Crystal & Space group & Case & Functional & Result \\
\hline
LaFe$_{3}$Si$_{2}$ & P6/mmm & (0001) in-plane biaxial strain of -2.4% & rSCAN & density of states within about 0.4 eV of the Fermi level 0.585 states/eV per atom; largest spin moment on one atom 2.261 μB; mean in-plane stress, positive in tension -5.685 GPa \\
HfTa$_{5}$C$_{6}$ & P$\bar{3}$m1 & - & DFT-PBE & density of states within about 0.4 eV of the Fermi level 0.291 states/eV per atom \\
TaMoPt$_{2}$Se$_{8}$ & P$\bar{6}$m2 & - & SCAN & density of states within about 0.4 eV of the Fermi level 0.504 states/eV per atom \\
PbSi$_{2}$S & Cm & at 1.5 GPa & DFT-PBE & density of states within about 0.4 eV of the Fermi level 0.295 states/eV per atom \\
Be$_{3}$MnAu$_{3}$Ag & R3 & - & DFT-PBE & density of states within about 0.4 eV of the Fermi level 0.295 states/eV per atom; largest spin moment on one atom 3.624 μB \\
BaPbNb$_{2}$O$_{6}$ & P4/mmm & P4/mmm ordered phase, 33% dissimilar pairs & DFT-PBE & density of states within about 0.4 eV of the Fermi level 0.295 states/eV per atom \\
Fe8Co7Ni & P4/mmm & at 3 GPa & LDA (VWN) & density of states within about 0.4 eV of the Fermi level 0.937 states/eV per atom; spin polarisation near the Fermi level -58.25 %; largest spin moment on one atom 2.731 μB \\
Mo$_{3}$AlC$_{2}$ MAX phase & - & (0001) in-plane biaxial strain of -2.4% & AM05 & density of states within about 0.4 eV of the Fermi level 0.773 states/eV per atom \\
TaHfW$_{2}$N$_{4}$ & Cm & - & WC & density of states within about 0.4 eV of the Fermi level 0.267 states/eV per atom \\
MgAl & R$\bar{3}$m & - & MS2 & density of states within about 0.4 eV of the Fermi level 0.412 states/eV per atom \\
MnPtAs & F$\bar{4}$3m & ferromagnetic configuration & DFT (LDA) & density of states within about 0.4 eV of the Fermi level 0.311 states/eV per atom; spin polarisation near the Fermi level 79.58 %; largest spin moment on one atom 3.619 μB \\
NaBiSTe & Pmm2 & - & DFT (r2SCAN) & density of states within about 0.4 eV of the Fermi level 0.155 states/eV per atom \\